Computed values

crystal & system & functional & remark & D_0 [eV] \\
\hline
reaction CoI(CO)(g) → Co(CO)(g) + I(g) & - & ωB97M-V//ωB97X-D3(BJ) & not checked against measurements; spin-contaminated & 3.47 \\
gas-phase dissociation InMe3(OH2) → InMe2(OH2) + CH3 & - & r2SCAN-D4//ωB97X-D3(BJ) & not checked against measurements & 2.51 \\
gas-phase dissociation AlCl(NEt2) → AlCl + NEt2 & - & CCSD(T)//ωB97X-D3(BJ) & not checked against measurements & 1.88 \\
gas-phase bond fission of SiFI₃ yielding SiFI₂ + I & - & B2GP-PLYP-D3(BJ)//ωB97X-D3(BJ) & not checked against measurements & 2.97 \\
the gas-phase dissociation CF3CHFCF3 → i-C3F7 + H & parent molecule: 1,1,1,2,3,3,3-heptafluoropropane & r2SCAN-D4//ωB97X-D3(BJ) & not checked against measurements & 4.08 \\
reaction SnF$_3$I(g) → SnF$_3$(g) + I(g) & - & ωB97M-V//ωB97X-D3(BJ) & not checked against measurements & 2.38 \\
reaction SiH$_2$I(g) → SiHI(g) + H(g) & - & CCSD(T)//ωB97X-D3(BJ) & not checked against measurements & 2.49 \\
gas-phase dissociation CuCl(CNMe) → CuCl + CNMe & CNMe: methyl isocyanide & r2SCAN-D4//ωB97X-D3(BJ) & not checked against measurements & 2.67 \\
gas-phase dissociation GaCpMe → GaMe + Cp & - & ωB97M-V//ωB97X-D3(BJ) & not checked against measurements & 1.17 \\
gas-phase dissociation SnCl(NMe2)2 → SnCl(NMe2) + NMe2 & - & PBE0-D3(BJ)//ωB97X-D3(BJ) & not checked against measurements & 0.70 \\
gas-phase dissociation SnMe(OH) → SnMe + OH & - & PBE0-D3(BJ)//ωB97X-D3(BJ) & not checked against measurements & 3.81 \\
the gas-phase dissociation Bi(NH2)3 → Bi(NH2)2 + NH2 & - & ωB97M-V//ωB97X-D3(BJ) & not checked against measurements & 2.49 \\